Computed values

[PET-OMat-S (machine-learned potential)] ordered RhIn0.2Al0.8 [P4/mmm]: bulk modulus = 175 GPa